Task: estimate the r²SCAN+rVV10 with HSE06 band edges result for Fd-3m TiW(111) [bcc (111)] deposited on P63mc zinc sulfide (0001)A [4H polytype] (remark: this method failed a lab check: a barrier's change between two metals on one substrate).
Answer: Schottky barrier Φ_n 1.13 eV and Schottky barrier Φ_p 2.31 eV

Q: What does r²SCAN with HSE06 band edges give for ScPd on Ge(001) (remark: this method failed its lab check)?
A: The Schottky barrier Φ_n is 0.23 eV and the Schottky barrier Φ_p is 0.42 eV.

Q: What does r²SCAN with HSE06 band edges give for the silicon(111)–Hf4CuSi4 interface (remark: this method failed its lab check)?
A: The Schottky barrier Φ_n is 0.41 eV and the Schottky barrier Φ_p is 0.70 eV.

Task: estimate the r²SCAN with HSE06 band edges result for PdGa on diamond(111) (remark: this method failed its lab check).
Answer: Schottky barrier Φ_n 4.23 eV and Schottky barrier Φ_p 1.07 eV

Q: What does r²SCAN+rVV10 with HSE06 band edges give for Fm-3m niobium nitride (100) deposited on R-3m RbTbS2(10-14) (remark: this method failed a lab check: a barrier's change between two metals on one substrate; 4f levels left out)?
A: The Schottky barrier Φ_n is 0.52 eV and the Schottky barrier Φ_p is 2.61 eV.

Q: What does r²SCAN+rVV10 with HSE06 band edges give for Pnma ZrPtGe(100) deposited on F-43m zinc selenide (100) (remark: this method failed a lab check: a barrier's change between two metals on one substrate)?
A: The Schottky barrier Φ_n is 0.42 eV and the Schottky barrier Φ_p is 1.92 eV.

Q: What does r²SCAN+rVV10 with HSE06 band edges give for Fm-3m ZrN(100) on P63/mmc InGaO3(10-12) (remark: this method failed a lab check: a barrier's change between two metals on one substrate)?
A: The Schottky barrier Φ_n is -0.68 eV and the Schottky barrier Φ_p is 3.98 eV.

Q: What does r²SCAN+rVV10 with HSE06 band edges give for Pt(111) on MgAl2O4(001) (spinel structure)?
A: The Schottky barrier Φ_n is 4.13 eV.

Q: What does r²SCAN with HSE06 band edges give for the 6H-SiC(0001)–VAu2 interface (remark: this method failed its lab check)?
A: The Schottky barrier Φ_n is 1.39 eV and the Schottky barrier Φ_p is 1.52 eV.

Task: estimate the r²SCAN+rVV10 with HSE06 band edges result for P-6m2 tantalum nitride (10-11) deposited on Pnma molybdenum trioxide (100) (remark: this method failed a lab check: a barrier's change between two metals on one substrate).
Answer: Schottky barrier Φ_n 0.19 eV and Schottky barrier Φ_p 3.01 eV

Q: What does r²SCAN with HSE06 band edges give for the zinc oxide (10-10)–Ni5Ga3 interface (remark: this method failed its lab check)?
A: The Schottky barrier Φ_n is 0.02 eV and the Schottky barrier Φ_p is 2.47 eV.

Task: estimate the r²SCAN+rVV10 with HSE06 band edges result for Fm-3m LuS(100) on I41/amd TaBO4(110) (remark: this method failed a lab check: a barrier's change between two metals on one substrate).
Answer: Schottky barrier Φ_n 0.68 eV and Schottky barrier Φ_p 4.62 eV